Computed values

We ran DFT (LDA) on the neutral Ba$_\text{i}$ defect in orthorhombic barium dibromide (in the bromine-rich limit, using a cell of 24 atoms) (remark: doubtful: it includes the strain energy of another functional's geometry) and found that its formation energy is 9.20 eV.

We ran DFT (r2SCAN) on the neutral V$_\text{Si}$ defect (site 1 of 3) in Si$_{6}$GeC$_{5}$ in P31m, #157 (simulation box of 36 atoms) and found that its mean outward shift of the defect site's first shell of neighbours is 0.060 Å and its largest shift of a host atom is 1.828 Å.